Calculated properties

When a neutral vacant Rb site in Cs3RbCu2P2 (space group Pm, no. 6) (calculated in a cell of 32 atoms) is calculated with r²SCAN, the mean outward relaxation of the nearest neighbours around the defect is -0.092 Å and the greatest distance moved by any host atom is 0.834 Å. We ran PBEsol+DMFT on Mn2FeGaN (space group P4/mmm) and found that its largest lasting magnetic moment of any d shell in the paramagnetic regime is 1.362 Bohr magnetons and its largest instantaneous d-shell moment m_inst is 2.347 Bohr magnetons. When Hf3TaRh2 (space group P4/mmm, no. 123) is calculated with TASK, the density of states N(E) averaged over approximately EF ± 0.2 eV is 0.573 states/eV per atom. When TiMnTe4 (space group P-3m1) is calculated with LDA, the density of states N(E) averaged over approximately EF ± 0.4 eV is 0.709 states/eV per atom, the spin polarisation of the electronic states near the Fermi level is -10.66 % and the largest atomic spin magnetic moment is 2.969 Bohr magnetons. When SnZrGe2O7 (space group C2, no. 5) is calculated with HSE, the calculated largest Eg near the Fermi energy is 4.094 eV and the calculated E_gap (HOMO-LUMO) is 4.094 eV. We ran mBEEF on an O dopant on a N site (site 1 of 3) in Al5BN3As3 (space group P3m1, no. 156) (1 of 12 replaced) and found that its density of states N(E) averaged over approximately EF ± 0.4 eV is 0.096 states/eV per atom. We ran WC on the (11-20) surface of MgHg3ZnTe5 (space group R3m) (9.1 Å film) and found that its calculated band gap is 1.30 eV. We ran r²SCAN on the (110) face of V2MoMn (space group F-43m, no. 216) (film thickness 10.4 Å) and found that its average nearest-neighbor distance ⟨dNN⟩ is 2.490 Å, its extent of the slab's atomic coordinates along the surface normal is 8.427 Å and its minimum interatomic distance is 2.389 Å. We ran B3LYP on Pb4Sn2S3Te3 (space group P3m1, no. 156) and found that its calculated largest Eg near the Fermi energy is 1.210 eV and its calculated E_gap (HOMO-LUMO) is 1.210 eV. We ran r²SCAN on Hf substituting for Bi in SrAgBiSe3 (space group P21/m) (1 in 4) and found that its energy of substitution is -2.02 eV. We ran rev-vdW-DF2 on a Hf dopant on a Co site in B2 CoGa (1 of 16 replaced) and found that its density of states N(E) averaged over approximately EF ± 0.4 eV is 0.583 states/eV per atom, its spin polarisation of the electronic states near the Fermi level is 10.73 %, its total spin magnetic moment of the cell is 4.041 Bohr magnetons and its largest atomic spin magnetic moment is 0.461 Bohr magnetons. We ran GGA-PBEsol on the (100) face of MnNi3 (space group I4/mmm, no. 139) (film thickness 3.5 Å) and found that its average nearest-neighbor distance ⟨dNN⟩ is 2.384 Å, its extent of the slab's atomic coordinates along the surface normal is 2.466 Å and its minimum interatomic distance is 2.347 Å. When Ru substituting for Ir in Ti4MnIr (space group P4/mmm) (1 in 4) is calculated with r²SCAN, the lattice constant a is 3.055 Å, the c is 9.622 Å, the average distance from the dopant site to its 8 nearest neighbors is 2.655 Å and the ΔV_atom/V_atom is -0.028 %. When the (11-20) face of Cs2LiIrBr6 (space group P-3m1, no. 164) (film thickness 7.4 Å) is calculated with GGA-PBEsol, the ionization potential (IP) is 5.12 eV. When Mg2Rh5NiB2 (space group P4/mbm, no. 127) is calculated with TASK, the density of states N(E) averaged over approximately EF ± 0.4 eV is 0.528 states/eV per atom, the spin polarisation of the electronic states near the Fermi level is -39.50 % and the largest atomic spin magnetic moment is 1.016 Bohr magnetons. We ran HLE16 on the (100) face of CaHOF (space group Pmn21, no. 31) (film thickness 10.6 Å) and found that its ionization potential (IP) is 7.18 eV.